Calculated properties

RPBE gives the O interstitial at the asymmetric Σ75 (3 -4 0)/(2 -11 10) GB (θ = 52.2°) in CsCl-structured NiAl (site 45 of 141, sorted from most to least stable with an ML potential, 0.81 solute atoms nm⁻²) (remark: not checked against measurements) an energy of segregation from the most favourable site in bulk NiAl (negative if exothermic) of -0.90 eV.